CuAl2 (I4/mcm), Mo-O pair (Mo on Al's site and interstitial O), θ phase structure, 96-site supercell, 3.68 Å apart, sharing 1 host neighbour, O beside 4 Al
functional: DFT-r2SCAN
shortest O-Al distance: 1.91 Å

Al (Fm-3m), Ta_Al-O_i pair, supercell of 108 sites, pair distance 4.31 Å, 1 shared host neighbour, O with 4 neighbouring Al
functional: DFT-r2SCAN
shortest O-Al distance: 1.86 Å